DFT results

| Compound | Space group | Case | Method | Remark | Result | experiment |
|---|---|---|---|---|---|---|
| CuMg2AlSe4 | No. 121 | n-type carriers | HSE06 + spin-orbit coupling | - | S at carrier concentration 1e+18 cm⁻³ and T = 300 K -279 μV K⁻¹; S at carrier concentration 1e+19 cm⁻³ and T = 300 K -110 μV K⁻¹; S at carrier concentration 1e+20 cm⁻³ and T = 300 K -28 μV K⁻¹ | - |
| CaTe2O5 | No. 14 | n-type carriers | HSE06 + spin-orbit coupling | - | S at carrier concentration 1e+18 cm⁻³ and T = 600 K -590 μV K⁻¹; S at carrier concentration 1e+19 cm⁻³ and T = 600 K -393 μV K⁻¹; S at carrier concentration 1e+20 cm⁻³ and T = 600 K -205 μV K⁻¹; S at carrier concentration 1e+21 cm⁻³ and T = 600 K -70 μV K⁻¹ | - |
| VSn2 | No. 70 | - | r2SCAN meta-GGA | - | formation energy from the elements -0.05 eV per atom | - |
| MnAlSi | No. 107 | n-type carriers | r²SCAN + spin-orbit coupling | The undoped crystal's own electrons and holes change the coefficient by 10 μV/K or more up to 10¹⁸ per cm³ at 600 K and up to 10¹⁹ at 900 K, and the second set's often at heavier doping and lower temperature too. Those values hang on the gap, and on giving electrons and holes the same relaxation time. HSE06 gives these bands a gap of 2.00 eV | S at carrier concentration 1e+18 cm⁻³ and T = 900 K -171 μV K⁻¹; S at carrier concentration 1e+19 cm⁻³ and T = 900 K -480 μV K⁻¹; S at carrier concentration 1e+20 cm⁻³ and T = 900 K -434 μV K⁻¹; S at carrier concentration 1e+21 cm⁻³ and T = 900 K -241 μV K⁻¹ | - |
| olivine-type Mg2SnS4 | - | n-type carriers | HSE06 + spin-orbit coupling | - | S at carrier concentration 1e+18 cm⁻³ and T = 600 K -624 μV K⁻¹; S at carrier concentration 1e+19 cm⁻³ and T = 600 K -428 μV K⁻¹; S at carrier concentration 1e+20 cm⁻³ and T = 600 K -242 μV K⁻¹; S at carrier concentration 1e+21 cm⁻³ and T = 600 K -74 μV K⁻¹ | - |
| Na2HPO3·5H2O | No. 31 | - | r²SCAN and r²SCAN+rVV10 | - | ε_∞ 2.14; lattice contribution to the static dielectric constant 2.27; real part of the refractive index 1.46; Δn 0.017; sub-gap reflectivity R 0.035; electronic dipole polarizability 13.3 Å³ per formula unit | refractive index = 1.443 (at 589 nm, 298 K) |
| Ti2S | No. 58 | at 600 K | r2SCAN meta-GGA | - | cutoff frequency for 50% of the phonon heat transport in 100 nm grains 122 1/cm; cutoff frequency for 90% of the phonon heat transport in 100 nm grains 211 1/cm | - |
| InGaN2 | No. 26 | - | HSE06 + spin-orbit coupling | - | n_i at 900 K 1.6e+15 cm^-3 | - |
| Bi3W2SbO12 | P1 | - | r2SCAN meta-GGA | signs depend on the cell's orientation | purely electronic Pockels coefficient r22 -1.49 pm/V; purely electronic Pockels coefficient r12 -0.75 pm/V; purely electronic Pockels coefficient r43 -0.74 pm/V; purely electronic Pockels coefficient r32 -0.70 pm/V; purely electronic Pockels coefficient r61 -0.78 pm/V; purely electronic Pockels coefficient r33 0.16 pm/V | - |
| Ag2MgGeSe4 | I-4 | holes | r²SCAN + spin-orbit coupling | The undoped crystal's own electrons and holes change the coefficient by 10 μV/K or more up to 10¹⁸ per cm³ at 900 K, and the second set's often at heavier doping and lower temperature too. Those values hang on the gap, and on giving electrons and holes the same relaxation time. r2SCAN usually makes a gap too narrow. HSE06 gives these bands a gap of 1.54 eV | S at carrier concentration 1e+18 cm⁻³ and T = 900 K 597 μV K⁻¹; S at carrier concentration 1e+19 cm⁻³ and T = 900 K 555 μV K⁻¹; S at carrier concentration 1e+20 cm⁻³ and T = 900 K 361 μV K⁻¹; S at carrier concentration 1e+21 cm⁻³ and T = 900 K 181 μV K⁻¹ | - |
| LiNiAsO4 | No. 62 | - | r²SCAN+U and HSE06 | - | ε_s 7.8 | - |
| BaVO3Cl | Pnma | electrons | r²SCAN + spin-orbit coupling | - | S at carrier concentration 1e+18 cm⁻³ and T = 600 K -727 μV K⁻¹; S at carrier concentration 1e+19 cm⁻³ and T = 600 K -528 μV K⁻¹; S at carrier concentration 1e+20 cm⁻³ and T = 600 K -331 μV K⁻¹; S at carrier concentration 1e+21 cm⁻³ and T = 600 K -137 μV K⁻¹ | - |